DFT results

PBE+D3(BJ) run on monoclinic Sn2PtS5Se in #8, (100) in-plane biaxial strain of +3% finished: hole effective mass mh* harmonically averaged over directions = 0.545 m₀, strain energy Es = 10.24 meV/atom, mean in-plane stress σ∥ (positive = tensile) = 2.483 GPa
DFT (LDA) run on cubic Cd4Te3Se in #215, applied [001]–[110] shear of +1.8% finished: hole effective mass mh* harmonically averaged over directions = 0.116 m₀